First-principles data

Crystal & Space group & Case & Functional & Remark & Result \\
\hline
Co3PtSi8 & Pm-3m & - & r2SCAN meta-GGA & - & density of states within about 0.4 eV of the Fermi energy 0.289 states/eV per atom; maximum zone-centre phonon frequency ω_max of the modelled cell 459.5 cm⁻¹ \\
barium ruthenium arsenide BaRuAs & P4/nmm & biaxially strained by -1% in the (001) plane & r2SCAN meta-GGA & - & density of states within about 0.2 eV of the Fermi energy 0.613 states/eV per atom; E_strain 2.152 meV/atom; average in-plane stress (σ_xx + σ_yy)/2 (tensile > 0) -1.194 GPa \\
LiLuC2O6 & R-3 & - & HSE06+BSE & doubtful & binding energy of the lowest zero-momentum exciton 2.581 eV; photon energy of the first optically allowed exciton resonance 5.351 eV; refractive index at 589 nm including excitonic effects 1.819 \\
intermetallic Pt7Mg & Fm-3m & - & EAM (force field) & - & softest optical mode frequency at q = 0 (negative if unstable) 60.29 cm⁻¹ \\
tungsten hafnium sulfide WHf3S8 & P-6m2 & - & HSE06+D3(BJ) & - & E_f -1.41 eV atom⁻¹ \\
magnesium titanium oxide Mg6TiO8 & Fm-3m & - & DFT (PBEsol) & - & direction-averaged hole mass m_h (harmonic mean) 1.970 m0; G_Hill 103.3 GPa; Hill-averaged Young's modulus 249.9 GPa; C11 253.5 GPa; C12 88.16 GPa \\
intermetallic Ti2NbAl3 & P-3m1 & - & DFT (PBEsol) & - & E_f -0.28 eV atom⁻¹ \\
Ga2AlSb3 & I-4m2 & +3.6% uniaxial strain along [100], other dimensions held & PET-OMat-S (machine-learned potential) & - & E_strain 9.984 meV/atom; applied uniaxial stress (σ > 0 for tension) 2.837 GPa \\